rhombohedral Zr<sub>2</sub>BSe (#166) by DFT (r2SCAN) → imaginary part of the dielectric constant due to interband transitions at 3 eV 14, imaginary part of the dielectric constant due to interband transitions at 5 eV 9.5
tetragonal CrMo<sub>2</sub>W (#123) by DFT (r2SCAN) → free-carrier plasma energy without interband screening 5.81 eV, minimum unscreened plasma energy over polarizations 5.63 eV, solar-weighted absorptance of an optically thick sample 35 %, visible light transmission (VLT) through a 10 nm film 13 %, hyperbolic window width 0.00 eV, absorptive part ε<sub>2</sub> of the interband dielectric function averaged from 800 to 2500 nm 57
tetragonal AlPd<sub>3</sub>La<sub>2</sub>Si<sub>4</sub> (#115) by DFT (r2SCAN) → stiffness matrix element C<sub>11</sub> 194 GPa, stiffness matrix element C<sub>12</sub> 66.7 GPa, stiffness matrix element C<sub>13</sub> 97.7 GPa, stiffness matrix element C<sub>33</sub> 175 GPa, stiffness matrix element C<sub>44</sub> 67.4 GPa, stiffness matrix element C<sub>66</sub> 44.0 GPa
triclinic C<sub>18</sub>H<sub>16</sub>N<sub>14</sub>O<sub>2</sub>Zn (#2) by hybrid DFT (HSE06) → calculated electronic band gap 4.0 eV